{"formula": "interface model of monoclinic HfO2(001) on a-SiO2", "case": "O vacancy (charge 0; 0.2 Å into the monoclinic HfO2 from the interface; nearest its centre are Si at 1.4 Å, O at 1.9 Å and Hf at 2.2 Å) in a stack", "xc": "PBEsol on HSE06 geometries", "remark": "atoms' shifts narrowly missed their lab check; one small model of the interface", "initial-state O 1s XPS shift produced by the defect at a single atomic site 2.8 Å from its center [eV]": -0.64, "initial-state O 1s XPS shift produced by the defect at a single atomic site 2.9 Å from its center [eV]": -0.01, "initial-state O 1s XPS shift produced by the defect at a single atomic site 3.0 Å from its center [eV]": 0.13, "initial-state ΔBE(O 1s) due to the defect (single atom, lower ΔBE of 2 site types 3.2 Å from defect center) [eV]": -0.08, "initial-state O 1s BE shift due to the defect for the atom with the higher of 2 distinct values 3.2 Å from its center [eV]": 0.10, "initial-state ΔBE(O 1s) due to the defect (single atom, lower ΔBE of 2 site types 3.4 Å from defect center) [eV]": -0.12}
{"formula": "model 2 of the SiO2/Si(001) interface", "case": "interstitial H (charge +1; 5.4 Å into the amorphous SiO2 from the interface; nearest its centre are H at 0.0 Å, O at 1.0 Å and O at 2.1 Å) in a stack", "xc": "PBEsol on HSE06 geometries", "remark": "atoms' shifts narrowly missed their lab check; one small model of the interface", "initial-state O 1s XPS shift produced by the defect at a single atomic site 3.8 Å from its center [eV]": 0.61, "initial-state Si 2p XPS shift produced by the defect at a single atomic site 3.9 Å from its center [eV]": 0.61}